[r2SCAN+rVV10] Tl3HgBr5 [I4/mcm, no. 140]: lowest zone-centre optical mode frequency = -14 1/cm, frequency of the highest optical mode at the Γ point (LO–TO splitting included) = 179 1/cm
[r2SCAN+D4] AuOCl [P21/c]: lowest zone-centre optical mode frequency = 80 1/cm, frequency of the highest optical mode at the Γ point (LO–TO splitting included) = 677 1/cm